* AgCu₅Sn₂ [Pmm2]: SevenNet-0 (machine-learned potential) formation energy from the elements 0.01 eV per atom
* Ga₃Te₂Se [C2/m]: r2SCAN+D3(BJ) formation energy from the elements -0.48 eV per atom
* ordered In₀.₅Al₀.₅N [Pmn2₁]: PET-OMAD-S (machine-learned potential) formation energy from the elements -0.69 eV per atom
* TaNb₃Ge₂Se₂ [C2]: PBE formation energy from the elements -0.47 eV per atom
* InB₂Sb₃ [Imm2]: PET-OMAD-S (machine-learned potential) formation energy from the elements 0.35 eV per atom
* CoWP [Pnma]: revPBE (remark: doubtful: it includes the strain energy of another functional's geometry) formation energy from the elements -0.37 eV per atom
* ordered Ti₀.₇₅Zr₀.₂₅O₂ [P-42m]: MACE-MPA-0 (machine-learned potential) formation energy from the elements -3.16 eV per atom
* ordered Mg₀.₂₅Zn₀.₇₅O [Amm2]: PBE formation energy from the elements -1.73 eV per atom
* In₄AlP₂As₃ [Cm]: r2SCAN+D3(BJ) (remark: doubtful: it includes the strain energy of another functional's geometry) formation energy from the elements -0.42 eV per atom
* ZrCuSiAs [P4/nmm]: PBE (remark: doubtful: it includes the strain energy of another functional's geometry) formation energy from the elements -0.61 eV per atom
* ordered PdSe₀.₅Te₀.₅ [P-6m2]: PBE formation energy from the elements -0.27 eV per atom
* MgZnSnO₄ [Imma]: PW91 formation energy from the elements -1.91 eV per atom
* 1T-PtSe₂ [P-3m1], two-dimensional (2D) nanosheet, 1 layer: MS2 (remark: doubtful: it includes the strain energy of another functional's geometry) formation energy from the elements -0.36 eV per atom
* Co₃NiCu [Imm2]: PET-OMat-S (machine-learned potential) formation energy from the elements 0.06 eV per atom
* InAl₂N₃ [Cm]: PET-OMat-S+D3(BJ) (machine-learned potential) formation energy from the elements -0.98 eV per atom
* Ti3W3Al2C4 [P-3m1]: SevenNet-0 (machine-learned potential) formation energy from the elements -0.53 eV per atom